Simulation summary

PBE0-D3(BJ) predicts that the gas-phase reaction Zn(NHMe)2 → Zn(NHMe) + NHMe (remark: not checked against measurements) has a DH_298 (bond dissociation enthalpy) of 300.5 kJ/mol and an entropy of reaction at 298 K and 1 bar of 171 J/(mol K).
r2SCAN meta-GGA predicts that an O atom (bonded to 1 In and 2 Ga at 1.82 to 2.13 Å) in amorphous In-Ga-Zn oxide (In:Ga:Zn = 2:2:1) (defect-free, quenched sample 8) (remark: such values missed their lab check; a learned potential made the glass) has a NQCC C_Q for ¹⁷O of 5.26 MHz and a η_Q of 0.16.